Simulation summary

With r²SCAN, we obtain for the point defect Br_O in beta-gallium(III) oxide in C2/m (threefold-coordinated O site with two octahedral Ga neighbors, +1 charge state) an on-site force constant of Br (softest direction) of 8.5 eV/Å², an on-site force constant of Br (intermediate direction) of 10.2 eV/Å² and an on-site force constant of Br (stiffest direction) of 16.6 eV/Å². With GGA-PBEsol, we obtain for the band of the C-C stretch of CH3 bonded to C (mixed with the rock of CH3 bonded to C; the 2nd highest in wavenumber of 3 such; one mode per cell) at the reacting site before the step O-H* + O-SiH2(NHtBu)* → (O)2SiH2* + tBuNH2 (earlier: SiH2(NHtBu)2 binds at O-H and loses NHtBu as tBuNH2) on amorphous InGaZnO₄ surface carrying 6.9 × 10¹⁴ OH/cm² (computational cell 1.2 nm² in area) (remark: such values missed their lab check in r2SCAN+rVV10; one small patch, and a learned potential made the glass) a harmonic wavenumber of 888 cm-1. Calculations on N on O's site in MgZnO2 in Pmc21 (an ordered alloy, on the 2a site with 2 Mg + 2 Zn neighbours at a mean 1.98 Å) with r²SCAN (remark: the spin is unsure) yield a local moment on the N atom (charge 0, in its PAW sphere) of 0.52 μB. Calculations on Zr-doped α-Ga₂O₃ (R-3c) with 6.25% of the Ga sites substituted (2.6×10²¹ cm⁻³) (without spin-orbit coupling, periodic arrangement of neutral dopant atoms, undoped bulk r2SCAN cell dimensions) with TASK on r2SCAN geometries (remark: not checked against measurements; dopant states pin the Fermi level, so the carrier count is an estimate) yield a shift on doping of the lowest level into which the valence band edge splits of -0.276 eV, a spectral weight of the lowest level into which the valence band edge splits of 8 %, a shift on doping of the second-lowest level into which the valence band edge splits of -0.120 eV and a spectral weight of the second-lowest level into which the valence band edge splits of 84 %. With r²SCAN, we obtain for an undercoordinated Si atom with a dangling bond and bonds to one O and two Si near the dielectric-semiconductor interface in model 2 of the HfO₂/SiO₂/Si(001) stack (0.5 Å into the Si from interface 1, the upper (001) face of Si against SiO2, total charge 0, reaction: Si• + NH3 → Si-NH2 + H) (remark: one path at one site in one model; the bonds that change differ from those named; the released atom ends up bonded, not free; only H's modes are counted; not checked against measurements) a zero-point correction to the forward barrier (with hydrogen) of -0.220 eV, a zero-point correction to the forward barrier (with deuterium) of -0.155 eV, a zero-point correction to the reverse barrier (with hydrogen) of -0.094 eV, a zero-point correction to the reverse barrier (with deuterium) of -0.067 eV, a zero-point correction to the reaction energy (with hydrogen) of -0.125 eV and a zero-point correction to the reaction energy (with deuterium) of -0.089 eV. Calculations on the point defect Ptᵢ in alpha-germanium (uncharged defects, concentration 1×10^20 cm^-3) with r2SCAN + T-matrix and Boltzmann transport (remark: this method missed its lab check) yield a lattice thermal conductivity at 300 K (free paths limited by boundaries to 20 nm) of 6.23 W/(m K), a lattice thermal conductivity at 300 K (free paths limited by boundaries to 100 nm) of 10.9 W/(m K) and a lattice thermal conductivity at 300 K (free paths limited by boundaries to 1000 nm) of 16.1 W/(m K). Calculations on Cᵢ-Ti_Si in 4H-silicon carbide in P6₃mc (ground-state structure at each charge state q) with DD-r2SCAN (remark: not checked against measurements) yield a lowest principal value of the elastic dipole (positive if it expands the crystal) (charge +2, Fermi level at the valence band top) of 1.0 eV, a middle principal value of the elastic dipole (positive if it expands the crystal) (charge +2, Fermi level at the valence band top) of 28.3 eV and a highest principal value of the elastic dipole (positive if it expands the crystal) (charge +2, Fermi level at the valence band top) of 35.1 eV. With r2SCAN-D4/SMD//B3LYP-D4, we obtain for the cleavage of the Si–O bond by H₃PO₄ in water for the Si(OH)₃-OSi(OH)₃ cluster model of SiO₂ (associative alternative to the lowest reaction path identified, at 1 M etchant with 3 more explicit waters) (remark: this method missed its lab check) a Gibbs energy barrier at 25 °C (largest rise from the reactants or any minimum reached first) of 71.7 kJ/mol.